Computed values

rhombohedral Ir4SeS3F4 (R3m) by DD-r2SCANH+SOC => computed bandgap energy 2.22 eV
orthorhombic Ba4Ag3AuAs2P2 (Imm2) by r2SCAN => formation energy referenced to the P-6m2 phases of Ba2Ag2AsP and Ba2Au2AsP 2.202 meV per atom
orthorhombic Ca2PtAu5Al4 (Cmmm) by HSE06 => heat of formation -0.65 eV atom⁻¹
monoclinic YHOSe (P2_1/m), (001) biaxial strain, ε = -4.5% by HSE06 => computed min. direct gap 3.349 eV, ΔE vs. the undeformed cell 30.18 meV per atom, average in-plane stress (tensile positive) -6.577 GPa
rhombohedral barium metagermanate (BaGeO3) (R-3), (11-20) biaxial strain, ε = +0.5% by r2SCAN => ΔE vs. the undeformed cell 0.346 meV per atom, average in-plane stress (tensile positive) 0.782 GPa
orthorhombic CaZr2TeO8 (Cmmm), (001) biaxial strain, ε = +3% by r2SCAN (remark: without LO-TO splitting) => highest optical phonon frequency at Γ 735 cm^-1
tetragonal AuCu4 (I4/m) by AM05 => heat of formation -0.03 eV atom⁻¹
cubic TiNbAl4 (F-43m) by r2SCAN => heat of formation -0.38 eV atom⁻¹